First-principles data

With LDA, we obtain for boron-doped wurtzite Al₀.₆₇Sc₀.₃₃N (12.5% of cation sites) (0 GPa, Al₂₆Sc₁₆B₆N₄₈ quasirandom supercell, single configuration) (remark: the same calculation in r2SCAN+rVV10 missed its lab check) an electromechanical coupling coefficient k_t² of 24.3 %.
Calculations on gaseous InH3(PMe3) (name: trihydrido(trimethylphosphine)indium) with binary-encounter-Bethe (BEB) theory on Hartree-Fock orbitals with an ωB97M-V threshold (remark: not checked against measurements) yield a total EI cross section (10 eV) of 0.296 Å², a total EI cross section (12 eV) of 1.48 Å², a total EI cross section (15 eV) of 3.24 Å², a total EI cross section (20 eV) of 6.97 Å², a total EI cross section (30 eV) of 12.3 Å² and a total EI cross section (50 eV) of 16.6 Å².
With r2SCAN, we obtain for Heusler Rh₂CuSn [Fm3̄m] an a of 6.154 Å. Experimentally, it has a = 6.146 Å (L21 Heusler, powder, 298 K).
With LAK on r2SCAN geometries, we obtain for an In atom (bonded to 5 O at 2.12 to 2.18 Å) in In-Ga-Zn oxide (amorphous, 2:2:1 metal atomic ratio) (defect-free, melt-quenched sample 1) (remark: such values missed their lab check, which had only other elements; a learned potential made the glass) a ¹¹⁵In NMR quadrupolar coupling parameter C_Q of 292 MHz.